First-principles data

Within r2SCAN on HSE06 geometries, a pair made of O incorporated on the N sublattice and H at an interstitial site in w-aluminum nitride (charge state +1, total spin 1/2, point group approx. Cs) (remark: this charge is never the stable one) is found to have a total aluminum spin population of 0.07 electrons, a total hydrogen spin population of 0.51 electrons, a total nitrogen spin population of 0.40 electrons and a total oxygen spin population of 0.02 electrons.
C on O's site in alpha-Al2O3 in R-3c (charge +1, spin 1/2, about C1 symmetry) was studied in PBEsol on HSE06 geometries (remark: this charge is never the stable one), where its total aluminum spin population equals 0.11 electrons, its total carbon spin population equals 0.63 electrons and its total oxygen spin population equals 0.26 electrons.
Within r2SCAN on HSE06 geometries, a pair made of Al incorporated on the Ga sublattice and F at an interstitial site in IGZO in P2/m (Ga/Zn row ordering, +2 charge state, spin-3/2, near-C1 symmetry) is found to have a total aluminum spin population of -0.01 electrons, a total fluorine spin population of 0.03 electrons, a total gallium spin population of -0.04 electrons, a total indium spin population of -0.01 electrons, a total oxygen spin population of 2.92 electrons and a total zinc spin population of 0.11 electrons.
Within PBEsol on HSE06 geometries, a pair made of Al incorporated on the Si sublattice and C incorporated on the Si sublattice in alpha-quartz silica in P3_221 (q = 0, S = 1/2, approximately C1 symmetry) is found to have a total aluminum spin population of 0.00 electrons, a total carbon spin population of 0.00 electrons, a total oxygen spin population of 1.01 electrons and a total silicon spin population of -0.01 electrons.
A pair made of a substitutional Al atom and Ni at an interstitial site in diamond cubic silicon (charge state 0, total spin 1/2, point group approx. Cs) was studied in r2SCAN on HSE06 geometries, where its total aluminum spin population equals 0.10 electrons, its total nickel spin population equals 0.26 electrons and its total silicon spin population equals 0.64 electrons.